Computed values

## conversion of HF and Si(GeH₃)₃(SiH₂OH) to SiH₂F(OH) and SiH(GeH₃)₃ in an aqueous medium, undissociated species, c = 1 mol/L, pure H2O as implicit solvent only
r2SCAN-D4/SMD//B3LYP-D4 results
remark: checked against only a few measurements; the continuum hydrates HF too weakly
change in Gibbs energy on reaction at 25 °C: -131.1 kJ/mol

## the aqueous reaction H8F2O5Si5 (SMILES F[Si]1(F)O[SiH2]O[SiH2]O[SiH2]O[SiH2]O1) + H3PO4 → SiF2(OP(O)(OH)2)(OSiH2OSiH2OSiH2OSiH2OH), undissociated molecules at 1 mol/L in pure water, no explicit solvent
LC-ωPBE-D3(BJ)/SMD//B3LYP-D4 results
remark: checked against only a few measurements
change in Gibbs energy on reaction at 25 °C: 34.7 kJ/mol

## conversion of H₂O + Si(OH)₃(OIn(OH)₂(H₂O)) to Si(OH)₄ + In(OH)₃(H₂O) in water, undissociated species, c = 1 mol/L, pure H2O as implicit solvent only
r2SCAN-D4/SMD//B3LYP-D4 results
remark: checked against only a few measurements
change in Gibbs energy on reaction at 25 °C: 11.9 kJ/mol

## conversion of NH₃ and Si(OH)₃(OSiH₃) to Si(OH)₃(NH₂) and SiH₃(OH) in an aqueous medium, undissociated species, c = 1 mol/L, pure H2O as implicit solvent only
ωB97M-V/SMD//B3LYP-D4 results
remark: checked against only a few measurements
change in Gibbs energy on reaction at 25 °C: 49.1 kJ/mol
electronic energy of reaction: 53.6 kJ/mol

## conversion of SiF(SiH₃)₃ and H₂O to SiF(OH)(SiH₃)₂ and SiH₄ in an aqueous medium, undissociated species, c = 1 mol/L, pure H2O as implicit solvent only
LC-ωPBE-D3(BJ)/SMD//B3LYP-D4 results
remark: checked against only a few measurements
change in Gibbs energy on reaction at 25 °C: -87.3 kJ/mol

## the aqueous reaction HF + SiF3(NH2) → SiF4 + NH3, undissociated molecules at 1 mol/L in pure water, no explicit solvent
r2SCAN-D4/SMD//B3LYP-D4 results
remark: checked against only a few measurements; the continuum hydrates HF too weakly
change in Gibbs energy on reaction at 25 °C: -49.4 kJ/mol

## conversion of Si(OH)(NH₂)₂(OSiH₃) and H₃PO₄ to Si(OH)(NH₂)₂(OP(O)(OH)₂) and SiH₃(OH) in aqueous medium, undissociated species, c = 1 mol/L, pure H2O as implicit solvent only
DLPNO-CCSD(T)/CBS//B3LYP-D4 plus ωB97M-V/SMD solvation results
remark: checked against only a few measurements
change in Gibbs energy on reaction at 25 °C: -15.9 kJ/mol

## aqueous reaction HF + H11N7Si4 (SMILES N[Si]12N[SiH]3N[SiH](N[SiH](N3)N1)N2) → H12FN7Si4 (SMILES N[SiH]1N[SiH]2N[SiH](N1)N[Si](N)(F)N2), undissociated species, c = 1 mol/L, pure H2O as implicit solvent only
ωB97M-V/C-PCM//B3LYP-D4 results
remark: checked against only a few measurements
change in Gibbs energy on reaction at 25 °C: -132.9 kJ/mol

## the aqueous reaction H2O + Si(OH)(AsH2)(SiH3)2 → Si(OH)2(AsH2)(SiH3) + SiH4, undissociated molecules at 1 mol/L in pure water, no explicit solvent
ωB97M-V/C-PCM//B3LYP-D4 results
remark: checked against only a few measurements
change in Gibbs energy on reaction at 25 °C: -110.7 kJ/mol

## conversion of H₂O + Zr(OH)₃(NHZr(OH)₃) to Zr(OH)₃(NH₂) + Zr(OH)₄ in water, undissociated species, c = 1 mol/L, pure H2O as implicit solvent only
LC-ωPBE-D3(BJ)/SMD//B3LYP-D4 results
remark: checked against only a few measurements
change in Gibbs energy on reaction at 25 °C: -73.9 kJ/mol

## reaction of H₂SO₄ with Hf(OH)₃(OHf(OH)₃) in aqueous solution to form S(O)₂(OH)(OHf(OH)₃) and Hf(OH)₄, undissociated species, c = 1 mol/L, pure H2O as implicit solvent only
r2SCAN-D4/SMD//B3LYP-D4 results
remark: checked against only a few measurements
change in Gibbs energy on reaction at 25 °C: -25.9 kJ/mol

## conversion of Si(OH)₂(CH₃)₂ and HF to SiF(OH)(CH₃)₂ and H₂O in an aqueous medium, undissociated species, c = 1 mol/L, pure H2O as implicit solvent only
DLPNO-CCSD(T)/CBS//B3LYP-D4 plus ωB97M-V/SMD solvation results
remark: checked against only a few measurements; the continuum hydrates HF too weakly
change in Gibbs energy on reaction at 25 °C: -42.2 kJ/mol

## the aqueous reaction HF + GeF3(SnH3) → GeF4 + SnH4, undissociated molecules at 1 mol/L in pure water, no explicit solvent
r2SCAN-D4/SMD//B3LYP-D4 results
remark: checked against only a few measurements; the continuum hydrates HF too weakly
change in Gibbs energy on reaction at 25 °C: 45.8 kJ/mol

## conversion of HCl and Si(OH)(OSiH₃)₃ to H₂O and SiCl(OSiH₃)₃ in an aqueous medium, undissociated species, c = 1 mol/L, pure H2O as implicit solvent only
ωB97M-V/C-PCM//B3LYP-D4 results
remark: checked against only a few measurements
change in Gibbs energy on reaction at 25 °C: 14.8 kJ/mol

## conversion of NH₃ + Ge(OH)₃(OGe(OH)₃) to Ge(OH)₃(NH₂) + Ge(OH)₄ in water, undissociated species, c = 1 mol/L, pure H2O as implicit solvent only
DLPNO-CCSD(T)/CBS//B3LYP-D4 plus ωB97M-V/SMD solvation results
remark: checked against only a few measurements
change in Gibbs energy on reaction at 25 °C: 14.8 kJ/mol

## reaction of Si(CH₃)₃(OSi(OH)₃) with NH₃ in water to form Si(CH₃)₃(NH₂) and Si(OH)₄, undissociated species, c = 1 mol/L, pure H2O as implicit solvent only
DLPNO-CCSD(T)/CBS//B3LYP-D4 plus ωB97M-V/SMD solvation results
remark: checked against only a few measurements
change in Gibbs energy on reaction at 25 °C: 57.8 kJ/mol

## the aqueous reaction Si(CH3)(NH2)2(NHSiH3) + HF → SiF(CH3)(NH2)2 + SiH3(NH2), undissociated molecules at 1 mol/L in pure water, no explicit solvent
ωB97M-V/SMD//B3LYP-D4 results
remark: checked against only a few measurements; the continuum hydrates HF too weakly
change in Gibbs energy on reaction at 25 °C: -87.0 kJ/mol
electronic energy of reaction: -80.1 kJ/mol

## the aqueous reaction HF + Y(OH)2(OSi(OH)3)(H2O) → Si(OH)4 + YF(OH)2(H2O), undissociated molecules at 1 mol/L in pure water, no explicit solvent
PBE0-D3(BJ)/SMD//B3LYP-D4 results
remark: checked against only a few measurements; the continuum hydrates HF too weakly
change in Gibbs energy on reaction at 25 °C: -44.0 kJ/mol

## conversion of Si(CH₃)(NH₂)₂(NHSiH₃) and H₂O to Si(OH)(CH₃)(NH₂)₂ and SiH₃(NH₂) in an aqueous medium, undissociated species, c = 1 mol/L, pure H2O as implicit solvent only
r2SCAN-D4/SMD//B3LYP-D4 results
remark: checked against only a few measurements
change in Gibbs energy on reaction at 25 °C: -43.2 kJ/mol

## conversion of HF and SiHCl(SiH₃)₂ to HCl and SiHF(SiH₃)₂ in an aqueous medium, undissociated species, c = 1 mol/L, pure H2O as implicit solvent only
LC-ωPBE-D3(BJ)/SMD//B3LYP-D4 results
remark: checked against only a few measurements; the continuum hydrates HF too weakly
change in Gibbs energy on reaction at 25 °C: -12.8 kJ/mol

## the aqueous reaction SiF3(SnH3) + H2O → SiF3(OH) + SnH4, undissociated molecules at 1 mol/L in pure water, no explicit solvent
r2SCAN-D4/SMD//B3LYP-D4 results
remark: checked against only a few measurements
change in Gibbs energy on reaction at 25 °C: -99.1 kJ/mol

## H₂O₂(aq) + Ga(OH)₂(OGa(OH)₂(H₂O))(H₂O)(aq) → Ga(OH)₂(OOH)(H₂O)(aq) + Ga(OH)₃(H₂O)(aq), undissociated species, c = 1 mol/L, pure H2O as implicit solvent only
ωB97M-V/C-PCM//B3LYP-D4 results
remark: checked against only a few measurements
change in Gibbs energy on reaction at 25 °C: 57.2 kJ/mol

## conversion of CH₃C(O)OOH and Si(OH)₂(SiH₃)₂ to CH₃COOH and Si(OH)₂(SiH₃)(OSiH₃) in an aqueous medium, undissociated species, c = 1 mol/L, pure H2O as implicit solvent only
r2SCAN-D4/SMD//B3LYP-D4 results
remark: checked against only a few measurements
change in Gibbs energy on reaction at 25 °C: -528.8 kJ/mol

## conversion of CH₃C(O)OOH and GeH(OH)(SiH₃)₂ to CH₃COOH and Ge(OH)₂(SiH₃)₂ in an aqueous medium, undissociated species, c = 1 mol/L, pure H2O as implicit solvent only
PBE0-D3(BJ)/SMD//B3LYP-D4 results
remark: checked against only a few measurements
change in Gibbs energy on reaction at 25 °C: -367.6 kJ/mol